crystal & space group & system & theory & remark & result \\
\hline
amorphous SiO$_2$ with a surface OH density of 4.1 nm⁻² & - & etch step (*O)3SiF + CF4(g) → (*O)2SiF2 + *OCF3 (CF4 breaking the Si-O back bond), at the Si that starts bonded to F at 1.58, O at 1.60, O at 1.61 and O at 1.63 Å, whose 1.63 Å bond breaks, 1.45 nm² cell & HSE06-D3(BJ)//r2SCAN+rVV10 with a CCSD(T) cluster correction & r2SCAN+rVV10 missed its lab check on barriers; one patch of a glass that a learned potential made; one site of one small amorphous model; the reference surface relaxed to a lower form; the surface is metastable, as it has a lower form & energy barrier from the adsorbed reactants to the transition state 3.32 eV; TS energy relative to isolated reactants 3.06 eV; E$_a$,rev 4.45 eV; effective activation energy E$_a$,eff (greatest rise from any state to any later state) 3.32 eV \\
Ta (tantalum) & #229 & randomly distributed F interstitials, 6.0 per 100 lattice sites & r2SCAN on PBEsol geometries & - & approx. Ta share of PDOS(E$_F$) 100 %; approx. F share of PDOS(E$_F$) 0.0 % \\
near-interface Si vacancy in Si$_2$N$_2$O/Si(001) & - & 3.5 Å into the Si from interface 1, at a site bonded to 4 Si & HSE06 & one site in one model; this method missed its lab check & Fermi-contact term A$_{iso}$ for Si-29, atom of highest spin density, q = -2 -204.9 MHz \\
Mo(110) (clean) & - & band of the bend of CH bonded to two C and two Mo (mixed with the bend of CH bonded to two C and Mo; C-C stretch of CH bonded to two C and Mo; the 4th highest in wavenumber of 7 such; 2 modes per cell) at the reacting site before the step C5H5* → C5H4* + H* (earlier: Cp is adsorbed alone), 1.1 nm² cell & rev-vdW-DF2 & not checked against measurements & infrared band strength per cell for out-of-plane polarisation 1.1 km/mol \\
CuAl & #12 & one added atom of aluminum, having taken the site of one Cu, which it pushed off, cell with β = 125° & r²SCAN & - & point-defect relaxation volume from a 240-site supercell calculation 15.1 Å^3; minimum interatomic distance between the defect atom and Cu 2.49 Å \\
indium gallium oxide (amorphous, 1 In per 2 Ga) & - & O atom (bonded to 3 Ga at 1.82 to 2.02 Å), defect-free, quenched sample 3 & r2SCAN with semicore states & such values missed their lab check; a learned potential made the glass & ¹⁷O NMR quadrupolar coupling parameter C_Q 4.87 MHz \\
sapphire (alumina) & - & complex of C on the Al site and C on the Al site, charge +4, Ci symmetry, local vibrational mode: the 4th highest of 6, shared by the defect's C and C & r²SCAN & - & vibration angle from the c-axis for one of the two defect C atoms 90 deg \\
Zn-site-doped ZnTe (F-43m) with 5.6×10²⁰ Al atoms per cm³ (3.12% of that sublattice) & - & periodic array of neutral dopants, at the undoped r2SCAN+rVV10 lattice, no spin-orbit coupling & HSE06 on r2SCAN geometries & this method missed its lab check & Burstein–Moss shift of the undoped host at the same electron concentration in the rigid-band approximation 0.685 eV; electron optical mass (pristine host, rigid-band model, same carrier concentration) 0.246 m₀; unscreened plasma frequency ħω_p (rigid-band model of the undoped host, same electron density) 1.76 eV \\